According to DFT-r2SCAN, the AlRhO3(0001) surface [R-3] (remark: on (0001), C next to Al, H to Al and O) has a dissociation barrier of adsorbed CH4 (r2SCAN) of 1.13 eV.